Ru [P63/mmc], solute Mn on the (0001) surface, unreconstructed, with the A step (close-packed, with a square microfacet), on the vicinal (01-19) surface with terraces 10.5 Å wide on average, between A and B steps in turn, one Mn per 8.1 Å of step, with Mn in place of a step-edge Ru atom by PBEsol (remark: converged only to about 0.04 eV) -> work function minus that of the bare surface -0.01 eV